First-principles data

Q: What does r²SCAN + SOC give for Cs2Pt (P63/mmc) (remark: The undoped crystal's own electrons and holes change the coefficient by 10 μV/K or more up to 10¹⁸ per cm³ at 900 K, and the second set's often at heavier doping and lower temperature too. Those values hang on the gap, and on giving electrons and holes the same relaxation time. HSE06 gives these bands a gap of 2.17 eV; The holes are so heavy that they may hop rather than move in bands, which the calculation assumes)?
A: The undoped Seebeck coefficient (a, 900 K) is -865 μV/K and the undoped Seebeck coefficient (c, 900 K) is -918 μV/K.

Task: estimate the r²SCAN+U result for LuMoO4 (C2/c) (at 600 K).
Answer: lattice thermal conductivity 3.2 W/(m K), isotopically pure lattice thermal conductivity 3.2 W/(m K), lattice thermal conductivity in 100 nm grains 2.6 W/(m K), lattice thermal diffusivity 0.98 mm²/s, isochoric heat capacity 3.26 MJ/(m³ K) and heat capacity weighted anharmonic linewidth percent of frequency 4.3

Task: estimate the r²SCAN and r²SCAN+rVV10 result for ZnGa2Te3Se (P1) (remark: signs depend on the cell's orientation).
Answer: Pockels coefficient (r41) 4.61 pm/V, Pockels coefficient (r63) 4.59 pm/V, Pockels coefficient (r52) 4.54 pm/V, Pockels coefficient (r23) 1.19 pm/V, Pockels coefficient (r42) 0.85 pm/V and Pockels coefficient (r51) -0.83 pm/V

Task: estimate the r²SCAN + SOC result for electrons as charge carriers in monoclinic Bi2AgS3Cl (#11) (remark: The undoped crystal's own electrons and holes change the coefficient by 10 μV/K or more up to 10¹⁹ per cm³ at 900 K, and the second set's often at heavier doping and lower temperature too. Those values hang on the gap, and on giving electrons and holes the same relaxation time. r2SCAN usually makes a gap too narrow. HSE06 gives these bands a gap of 1.16 eV).
Answer: highest power factor over relaxation time (300 K) 4.7 ×10¹⁰ W/(m K² s), highest power factor over relaxation time (600 K) 12 ×10¹⁰ W/(m K² s) and highest power factor over relaxation time (900 K) 19 ×10¹⁰ W/(m K² s)